First-principles data

Formula & Space group & System & Theory & Remark & Substitution energy [eV] \\
\hline
Rh2ZnSn4 & R-3m & Ag substituting for Zn, 1 in 4 & TM & doubtful: it includes the strain energy of another functional's geometry & 0.18 \\
Y$_8$CTe$_3$S$_3$ & R$\bar{3}$m & substitutional P on the S site, substitution level 1/6 & LDA & doubtful: it includes the strain energy of another functional's geometry & 1.02 \\
ZnGaAsS & R3m & Ge substituting for Ga, 1 in 13 & N12 & doubtful: it includes the strain energy of another functional's geometry & 1.53 \\
Zr3Pd4Ge2Si2 & C2/m & Sb substituting for Si, 1 in 6 & r2SCAN & - & 1.10 \\
W3MoS5Te3 & P3m1 & Bi substituting for Te (site 1 of 3), 1 in 9 & rVV10 & - & 0.89 \\
CoPtO4 & I41md & Fe substituting for Co, 1 in 4 & mBEEF & doubtful: it includes the strain energy of another functional's geometry & -0.36 \\
orthorhombic cadmium orthostannate & - & substitutional Cl on the O site (5-fold site), substitution level 1/16 & HSE06 & doubtful: it includes the strain energy of another functional's geometry & 2.69 \\
Ta4MoSSe9 & Cm & Sb substituting for Se (site 9 of 9), 1 in 27 & r2SCAN+D3(BJ) & - & 2.01 \\
HfZrNb$_2$Si$_2$ & I4mm & substitutional Al on the Si site (next to 4 Hf, 4 Nb and 1 Zr), substitution level 1/10 & HSE06 & - & 1.57 \\
ScRuGa$_3$ & Pm$\bar{3}$m & substitutional Cd on the Ga site (14-fold site), substitution level 1/18 & LDA & doubtful: it includes the strain energy of another functional's geometry & 0.23 \\
PdTl$_2$ & I4/mcm & substitutional Li on the Pd site, substitution level 1/8 & BEEF-vdW & doubtful: it includes the strain energy of another functional's geometry & -0.13 \\
Zr$_3$AlC$_2$ MAX phase & - & substitutional La on the Zr site (6-fold site), substitution level 1/24 & HSE06 & - & 4.28 \\
Pt$_5$AgSi & P4/mmm & substitutional Ga on the Si site, substitution level 1/4 & PET-OMat-S (machine-learned potential) & - & 1.21 \\
Sc12ZrIn3 & P4/mmm & Zn substituting for In (site 2 of 2), 1 in 6 & PET-MAD-S 1.6 (machine-learned potential) & - & 0.99 \\
TiMoMn$_4$ & F$\bar{4}$3m & substitutional Ag on the Ti site, substitution level 1/4 & OFR2 & - & 1.79 \\
CdHg$_3$SeTe$_3$ & R3m & substitutional As on the Se site, substitution level 1/4 & r2SCAN+D4 & doubtful & 1.18 \\
Nb$_3$Cu$_2$ & I4/mmm & substitutional W on the Nb site (next to 2 Cu and 12 Nb), substitution level 1/15 & AM05 & doubtful: it includes the strain energy of another functional's geometry & -0.11 \\
beta-Na2ThF6 & - & O-on-F substitution (3-fold site), on 1 of 18 sublattice sites & SevenNet-l3i5 (machine-learned potential) & - & 4.06 \\
double perovskite strontium aluminum tantalate & Fm$\bar{3}$m & substitutional In on the Sr site, substitution level 1/8 & LDA & doubtful: it includes the strain energy of another functional's geometry & 6.10 \\
CoNi5 & Cmmm & Au substituting for Ni (site 2 of 3), 1 in 30 & PBEsol & - & 0.66 \\
Hf$_2$MnPd$_9$ & P4/mmm & substitutional Nb on the Hf site, substitution level 1/4 & HSE06 & doubtful: it includes the strain energy of another functional's geometry & 1.74 \\
Nb$_2$MoZn & P4/mmm & substitutional Ti on the Nb site, substitution level 1/16 & r2SCAN & - & -0.43 \\
Ba3Ta2O8 & R-3m & W substituting for Ta, 1 in 4 & LDA & doubtful: it includes the strain energy of another functional's geometry & 3.71 \\
Nb$_2$C (niobium subcarbide) & Pnma & substitutional Ge on the C site, substitution level 1/8 & r2SCAN+D3(BJ)-ATM & - & 3.84 \\